DFT results

According to optB88-vdW, monoclinic PtHfS4 [P2/m, no. 10] has a cell volume per atom of 21.0 Å^3/atom.